Computed values

r2SCAN run on monoclinic Cu₂Ni [C2/m] finished: Ni-3d N(E_F) per eV per Ni atom = 0.95, Cu-3d N(E_F) per eV per Cu atom = 0.11
r2SCAN + SOC run on monoclinic Ga₃FrCl₈ [C2/m] finished: valence-band spin splitting = 0.00 meV, spin-splitting parameter α of the valence band = 0.00 eV Å, CB spin splitting = 0.00 meV, CB spin-splitting coefficient α = 0.00 eV Å
r2SCAN run on orthorhombic KN₅ [Pnma] finished: average electron effective mass = 11.00 m₀
r2SCAN shifted to the HSE06 gap + SOC run on monoclinic SnBiF₅ [C2/c] finished: refractive index at 589 nm for light polarized along b = 1.79, n(589 nm) at 20° from the a axis = 1.83, refractive index n for 589 nm light polarised at 39° to the c axis = 1.87
r2SCAN+rVV10 run on monoclinic C₁₀H₈Br₄Cu₂S₈ [P2₁/c] finished: electric field gradient V_zz at Cu = 5.60 ×10²¹ V/m², asymmetry parameter of the electric field gradient at Cu = 0.25, abs(C_Q) for Cu = 29.8 MHz, highest zero-field quadrupole resonance frequency of the Cu nuclei = 15.1 MHz
r2SCAN run on MnPdAu4 [C2/m] finished: g(E_F) = 0.32 per eV per atom
r2SCAN shifted to the HSE06 gap run on orthorhombic SrGe₆N₈ [Imm2] finished: static refractive index n(0) = 2.17, optical dielectric constant = 4.70, real refractive index (589 nm) = 2.23, optical birefringence (λ → ∞) = 0.027, 589 nm birefringence = 0.035, Abbe number (ν_d) = 27
r2SCAN run on hexagonal InAgSc [P-62m] finished: 5p-projected electron count per In site in the occupied bands = 2.7, centre of gravity of the occupied In 5p states with respect to the Fermi energy = -2.76 eV
r2SCAN + SOC run on cubic CdKF₃ finished: valence-band spin splitting = 0.00 meV, spin-splitting parameter α of the valence band = 0.00 eV Å, CB spin splitting = 0.00 meV, CB spin-splitting coefficient α = 0.00 eV Å
r2SCAN run on hexagonal PtRu₃ [P-6m2], 99Ru nuclear gamma resonance (NGR) spectrum finished: site-averaged isomer shift δ_IS (rel. to Ru metal) = -0.03 mm/s
r2SCAN run on rhombohedral ScY₃S₆ [R-3] finished: NN Sc–S separation = 2.55 Å, NN Y–S separation = 2.70 Å
r2SCAN+rVV10 shifted to the HSE06 gap run on monoclinic NpCdK₂Se₄ [P2/m] finished: refractive index n for 589 nm light polarised at 30° to the c axis = 2.44, refractive index at 589 nm for light polarized along b = 2.74, n(589 nm) at 12° from the a axis = 2.81